formula  space group  system  method  result
tetragonal HfTiO4  P-421m, #113  -  DFT-PBE  mh* (harmonic average over directions) 2.485 mₑ
tetragonal GeSi2  I-4m2, #119  +2% uniaxial strain along [001], other dimensions held  GFN1-xTB (tight binding)  electron effective mass 0.33 mₑ
Hf4CN3  Pm-3m  -  rev-vdW-DF2  near-Fermi-level density of states (DOS, window half-width ≈ 0.2 eV) 0.266 states/eV per atom
MoVS3Te  -  2D form, +2.4% biaxial strain in its plane  PET-OMat-S (machine-learned potential)  elastic strain energy 13.28 meV/atom; mean in-plane stress (σxx + σyy)/2 (negative in compression) 2.763 N/m
hexagonal Ca3Ag3PAs2  P-6, #174  -  r2SCAN+D3(BJ)  average volume per atom 20.4 A^3/atom
TiSiO4  Cmmm  -  HSE03  calculated Eg 2.31 eV
trigonal Cd2SeTe  P3m1, #156  -  MACE-MPA-0+D3(BJ) (machine-learned potential)  relative energy vs. the Cm polymorph 3.52 meV/atom
CuAu-ordered AlInAs2  P-4m2  +0.8% uniaxial strain along [110]  DFT-HSE06  calculated minimum direct energy gap 1.363 eV